According to DFT (r2SCAN), the (101) facet of CaNi4Sb2 in #140 (13.5 Å thick film) has a mean nearest-neighbour distance of 2.519 angstrom, a z_max − z_min of the slab's atomic positions of 12.48 angstrom and a shortest nearest-neighbor distance of 2.333 angstrom.

According to HSE12s, RhCo3Ag2 in #1 (remark: doubtful: the cells may be in different spin or electronic states, so their differences needn't come from the stated change) has a maximum site-projected spin moment of 2.439 Bohr magnetons.

At the DFT (r2SCAN) level, the (110) facet of Nb8Ge in #69 (8.3 Å thick film) shows a surface energy γ of 2.25 J m⁻².

At the DFT (r2SCAN) level, the (101) facet of Nb3B2 in #127 (8.7 Å thick film) shows a mean nearest-neighbour distance of 2.174 angstrom, a z_max − z_min of the slab's atomic positions of 7.943 angstrom and a shortest nearest-neighbor distance of 1.785 angstrom.